Simulation summary

Calculations on CdZn4Se4S in Imm2 with HSE yield a computed bandgap of 2.35 eV.
With r²SCAN, we obtain for Ba$_4$Sn$_3$O$_{10}$ in I4/mmm, tetragonal (NM calculation) a mass density of 6.91 g cm⁻³ and an energy of cohesion of 5.25 eV atom⁻¹.
With r²SCAN, we obtain for Lu$_4$Hf$_3$O$_{12}$ (111) in P$\bar{1}$, triclinic a surface energy per unit area of 1.06 J/m^2.
Calculations on copper replacing zinc (Cu$_\text{Zn}$) in MgZn$_2$Se$_3$ in Cc, monoclinic with the study of a defect in HSE06 (with r²SCAN's lattice and size correction) yield a defect acceptor ionization energy E$_A$ − E$_V$ calculated with HSE06 of 0.90 eV and a deepest defect level from the nearest band edge (HSE06) of 0.90 eV.
Calculations on As$_2$Te$_2$S in P2$_1$/c, monoclinic with r²SCANh yield an average volume per atom of 30.6 A^3/atom.
Calculations on a neutral sulfur vacancy (V$_\text{S}$) in osarsite (OsAsS) in P2$_1$/c, monoclinic with r²SCAN+rVV10 yield a change in net magnetic moment per vacancy of 0.00 μB.
Calculations on wurtz-stannite Cu$_2$MgSiSe$_4$ with r²SCAN yield a mass density of 4.68 g cm⁻³, an energy above the lowest-energy combination of other phases of 14 meV per atom and an energy of cohesion of 3.68 eV atom⁻¹. As measured, it has a density of 4.676 g/cm³ (orthorhombic, single crystal, calculated from X-ray cell).
Calculations on sodium at an interstitial site (Na$_\text{i}$) in GaGe$_2$Sb in I$\bar{4}$2d, tetragonal with the study of a defect (r²SCAN+rVV10, against HSE06's band edges) yield an E$_{form}$ (mid-gap Fermi level, growth conditions favoring the defect) of 1.26 eV and a formation energy of the interstitial with the Fermi level at midgap, referenced to the pure element of 0.48 eV.